Rh(acac)2 adsorbed on Si-precovered Rh(111) (15.9 Si/nm²), 1.57 nm² cell, acac: acetylacetonate
functional: RPBE//rev-vdW-DF2
remark: the same calculation in rev-vdW-DF2 missed its lab check on clean surfaces; it binds differently on the clean surface
ΔE_ads relative to the clean surface (positive = weaker adsorption): -1.54 eV

gas-phase reaction SiMe3(OMe) + H2O → SiMe3(OH) + MeOH
functional: ωB97M(2)//PBE0-D3(BJ)
remark: not checked against measurements
ΔH_298K for the reaction: 4.7 kJ/mol

reaction Ti(CH3NCH2)(N(CH3)2)* → Ti(N(CH3)2)* + CH3NCH2* on Si-terminated TiSi(210) (axes b < c < a)
functional: optB88-vdW//rev-vdW-DF2
remark: the same calculation in rev-vdW-DF2 missed its lab check; the saddle has no imaginary mode on a rigid slab
activation energy from the adsorbed reactant: 1.32 eV

gas-phase reaction Ru(MeCp)(dmpd) → Ru(dmpd) + MeCp, dmpd: 2,4-dimethylpentadienyl
functional: a collision-limit estimate on ωB97M(2)//PBE0-D3(BJ)
remark: not checked against measurements; far from the other functionals
upper bound on log10(k∞/s⁻¹) at 200 °C: -41.5
upper bound on log10(k∞/s⁻¹) at 300 °C: -30.5
upper bound on log10(k∞/s⁻¹) at 400 °C: -22.8

vapor-phase ligand metathesis of SiCl4 with Zn(C2H5)2 giving SiCl3CH2CH3 and Zn(C2H5)Cl
functional: ωB97X-D3(BJ)
entropy of reaction at 298 K and 1 bar: 9.9 J/(mol K)
reaction zero-point energy change ΔE_ZPE: 4.0 kJ/mol

an isolated pair of neutral B and Cl atoms, lowest electronic state found
functional: scalar-relativistic r²SCAN
HOMO level at 0.3 Å separation: -2.42 eV
HOMO level at 0.35 Å separation: -2.74 eV
HOMO level at 0.4 Å separation: -2.91 eV
HOMO level at 0.45 Å separation: -3.00 eV
HOMO level at 0.5 Å separation: -3.03 eV
HOMO level at 0.6 Å separation: -2.99 eV

the gas-phase dissociative ionization e⁻ + WCl2Br → WClBr⁺ + Cl + 2 e⁻
functional: CCSD(T)//ωB97X-D3(BJ)
remark: not checked against measurements
E_th (thermochemical, 0 K): 12.27 eV

the gas-phase dissociation La(OMe) → La + OCH3
functional: PBE0-D3(BJ)//ωB97X-D3(BJ)
remark: not checked against measurements; an atom's spin-orbit lowering may be too small
ΔE_diss(0 K): 4.72 eV

short-circuited NiSi2(111)/ZnO(0001)/NiSi2(111) capacitor with a wurtzite film and Si-terminated electrodes, 8 cation planes thick, fluorite-type NiSi2 strained to fit the film, abrupt single-domain model, at the interface that the polarization points away from
functional: r²SCAN+rVV10
remark: not checked against measurements
d_int (last cation plane of the film to first plane of the electrode): 2.44 Å
buckling of the first electrode layer: 0.01 Å
Q_Bader/A of the electrode's nearer half: 4.74 e/nm²
average Bader charge of the film's outermost O atoms: -1.40 e
maximum protrusion of film oxygen beyond the film's outermost cations: 0.77 Å

a-InGaZnO4, H atom (neighbours In at 1.79 Å (which has 5 O), In at 1.79 Å (5 O); nearest O at 2.45 and 2.49 Å) at interstitial H (charge -1; as H on metal; nearest metals In at 1.8 Å, In at 1.8 Å, Ga at 2.7 Å, Ga at 3.1 Å and In at 3.2 Å)
functional: HSE06 on r²SCAN geometries
remark: such values missed their lab check, which had only other elements; a learned potential made the glass; usually not the lowest form at this charge
NQCC C_Q for ²H: 0.108 MHz
asymmetry η_Q of the quadrupole coupling tensor: 0.03

4H-SiC (P63mc), interstitial C, 4H polytype, charge +1, spin 1/2, about C1 symmetry, nucleus: C with 4 Si at 1.84 to 1.90 Å, 3.68 Å from the atom with the most spin, mean of 2 alike
functional: PBEsol on HSE06 geometries
¹³C isotropic hyperfine parameter a_iso: 16.2 MHz
axial component b of the carbon-13 hyperfine tensor (A∥ = a + 2b): 3.50 MHz
Voronoi spin population of the atom: 0.035 electrons

wurtzite-structure AlN with 45.8% of its cation sites occupied by Sc, zero stress, single Al26Sc22N48 SQS, homogeneous polarization switching via the nonpolar h-BN-like phase
functional: HSE06 on r²SCAN+rVV10 geometries
calculated band gap (at the transition state): 2.59 eV

an isolated pair of neutral Pt and Pb atoms, lowest electronic state found, relative to the separate atoms
functional: scalar-relativistic Hartree-Fock
remark: not checked against measurements
interaction energy at a separation of 1 Å: 392.2 eV
interaction energy at a separation of 1.1 Å: 253.2 eV

wurtzite-structure Al0.75Sc0.25N with 16.7% of its cation sites occupied by Gd, no applied stress, one quasirandom Al28Sc12Gd8N48 supercell, lowest-energy route found for polarity inversion of 48 f.u., path unconstrained
functional: r²SCAN+rVV10
remark: not checked against measurements
ferroelectric switching energy barrier: 48.6 meV per formula unit

bare Cu2O(111), ordered monolayer of the thiol C11H25NS (R-SH → RS* + H*, R = 11-aminoundecyl, H* on a surface anion)
functional: BEEF-vdW on rev-vdW-DF2 geometries
remark: this kind of calculation missed its lab check; a non-stoichiometric surface may be more stable; at one density or more, the molecules pull a cation off the surface, and may etch it; at one density or more, includes a rearrangement of the surface
most favorable packing density by energy per molecule (3.23 or 4.84): 3.23 molecules/nm²

HfSiO4 (hafnium silicate) (I4_1/amd), Si on the Hf site, charge 0, Cs symmetry, local vibrational mode: the 4th highest of 4, mostly of atoms other than the defect's Si, in a phonon gap
functional: r2SCAN
remark: its lab check passed, but had no case like this; the structure may be metastable in r2SCAN; may lie within the host's longitudinal optical band
harmonic vibrational wavenumber: 720 cm^-1
harmonic frequency with the defect's ²⁸Si replaced by ³⁰Si: 719 cm^-1
harmonic wavenumber after ¹⁶O → ¹⁸O isotopic substitution of one oxygen atom 1.74 Å from the defect's silicon: 702 cm^-1

gaseous MoCl5(OH)⁻, doublet, anion of: pentachloro(hydroxo)molybdenum
functional: ωB97X-D3(BJ)
maximum Hirshfeld net spin (α − β) at any one chlorine centre: 0.06
integrated spin density on the OH ligand (Hirshfeld partitioning): -0.02

gaseous MoCl(NCMe)2, name: bis(acetonitrile)chloromolybdenum
functional: B2GP-PLYP-D3(BJ)//ωB97X-D3(BJ)
electronic energy of the quartet relative to the sextet: 0.06 eV

the reaction H2O* → OH* + H* on Mo(110)
functional: harmonic transition-state theory on r²SCAN+rVV10//rev-vdW-DF2
remark: the same calculation in rev-vdW-DF2 missed its lab check on barriers
decadic logarithm of the forward rate coefficient in s⁻¹ at 200 °C: 9.9
decadic logarithm of the forward rate coefficient in s⁻¹ at 300 °C: 10.3
decadic logarithm of the forward rate coefficient in s⁻¹ at 400 °C: 10.5
log10 of the backward rate constant in site⁻¹ s⁻¹ at 300 °C and unit coverages: -3.1
common logarithm of the reaction probability per molecule striking the surface from the gas at 300 °C: 0.0

H monomer on bare GaN(10-10)
functional: PBEsol
remark: the same calculation in r2SCAN+rVV10 missed its lab check on barriers
activation energy for adatom hopping along the easiest direction: 1.998 eV
hopping diffusion barrier E_hop along the next-easiest direction after the easiest: 2.299 eV

CHCC* on Ni/Si-terminated NiSi(111)
functional: rev-vdW-DF2
net atoms-in-molecules (AIM) charge of the adsorbate: -2.94 e
adsorption-induced work function shift Δφ for a surface area of 1.16 nm² per adsorbate: -0.12 eV
highest-frequency harmonic mode of the adsorbate: 2968 cm^-1

[In(C5H7O2)(OH)(H2O)3]+ in aqueous media, octahedral, singlet, ligand bound by 2 carbonyl O; ligand, in any protonation state: acetylacetonate
functional: ωB97M-V/SMD//B3LYP-D4 with 12 explicit outer waters
sum of IAO charges on the outer-shell water molecules: 0.22 e

isolated Ge⁰–Br⁰ atom pair, ΔE = E_pair − ΣE_atom, lowest electronic state identified
functional: scalar-relativistic r²SCAN
remark: not checked against measurements
interaction energy at a separation of 0.6 Å: 1013.2 eV
interaction energy at a separation of 0.7 Å: 567.5 eV
interaction energy at a separation of 0.8 Å: 325.8 eV
interaction energy at a separation of 0.9 Å: 197.4 eV
interaction energy at a separation of 1 Å: 124.8 eV
interaction energy at a separation of 1.1 Å: 80.76 eV

tBuCOOH adsorbed on bare Co(0001), molecular adsorbate, areal density 1.19 nm⁻²
functional: r²SCAN+rVV10
net QTAIM charge of the adsorbate: -0.09 e
adsorbate-induced work-function shift, Δφ: -1.41 eV
adsorbate magnetic moment, Hirshfeld spin analysis, magnitude: 0.06 Bohr magnetons